DFT results

Calculations on PbKRbBr4 [Imma, no. 74] with DFT-r2SCAN yield a total magnetic moment per atom of 0.00 μB/atom.